{"compound": "trigonal TaPt3Se8", "space_group": "P-3m1, #164", "system": "P at the Se position (P_Se) (site 2 of 4), 1-in-24 replacement", "method": "r²SCAN", "density of electronic states g(E) within roughly 0.4 eV on either side of the Fermi level [states/eV per atom]": 0.277}
{"compound": "tetragonal TaNi", "space_group": "P4/nmm, #129", "method": "r²SCAN+SOC", "density of electronic states g(E) within roughly 0.4 eV on either side of the Fermi level [states/eV per atom]": 0.513}
{"compound": "rhombohedral Pt2NiAg", "space_group": "R-3m, #166", "method": "PET-OMat-S (machine-learned potential)", "C44 [GPa]": 42.50, "ν_VRH": 0.345, "vL (polycrystal) [km/s]": 4.125, "transverse sound velocity vt of the polycrystalline aggregate [km/s]": 2.005, "ΘD (elastic) [K]": 272.3}
{"compound": "face-centered cubic Rh", "system": "substitutional Mn (Mn_Rh), 1-in-27 replacement", "method": "GGA-PBEsol", "substitution energy [eV]": -0.51}
{"compound": "rhombohedral Mn3GeC", "space_group": "R-3m, #166", "method": "LDA", "density of electronic states g(E) within roughly 0.4 eV on either side of the Fermi level [states/eV per atom]": 0.835, "spin polarization near the Fermi level [%]": -30.48, "largest on-site spin moment [μB]": 3.404}
{"compound": "Li4MgZnCd2As4", "space_group": "I-42m", "method": "LDA", "E_f [eV per atom]": -0.55}
{"compound": "monoclinic Y2Fe2CSn2(010) slab", "space_group": "C2/m, #12", "system": "film 8.1 angstroms in thickness", "method": "HSE", "density of electronic states g(E) within roughly 0.2 eV on either side of the Fermi level [states/eV per atom]": 0.360, "spin polarization near the Fermi level [%]": 29.76, "largest on-site spin moment [μB]": 2.305}
{"compound": "InGaAsSb", "space_group": "Cm", "system": "(010) surface, 8.6 Å film", "method": "r²SCAN", "surface energy [J/m2]": 0.48}
{"compound": "tetragonal Hf4NiGe", "space_group": "I422, #97", "method": "GGA-PBEsol", "volume per atom [A^3/atom]": 18.1}
{"compound": "tetragonal CoNi2Cu2Al5", "space_group": "P4mm, #99", "system": "Mn at the Cu position (Mn_Cu) (next to 8 Al, 5 Cu and 1 Ni), 1-in-8 replacement", "method": "MACE-MPA-0 (machine-learned potential)", "substitution energy [eV]": -0.32}
{"compound": "monoclinic Sn3Bi6SbAs2", "space_group": "C2/m, #12", "method": "optPBE-vdW", "density of electronic states g(E) within roughly 0.4 eV on either side of the Fermi level [states/eV per atom]": 0.585}
{"compound": "orthorhombic Ag2NiGaF8", "space_group": "Cmmm, #65", "system": "Pd at the Ag position (Pd_Ag), 1-in-4 replacement", "method": "r²SCAN", "unit-cell edge length a [Å]": 7.128, "lattice constant b [Å]": 7.268, "c lattice constant [Å]": 6.153, "avg. dopant–NN distance (6 neighbors) [Å]": 2.225, "volumetric strain based on volume per atom [%]": -1.631}